Computed values

When the reaction Rh(cod)(Cp)* → Rh(Cp)* + cod* on Rh(100) (cod: 1,5-cyclooctadiene) is calculated with rev-vdW-DF2 (remark: a much lower path may exist; DFT didn't follow the whole path), the dTS(Rh-C), breaking bond is 3.03 angstrom, the rigid-slab imaginary frequency at the first-order saddle point, given as a positive number is 44 cm^-1, the Bader charge on the adsorbate in the transition state (net) is -0.19 e and the ZPVE correction to the forward barrier height is -0.16 eV.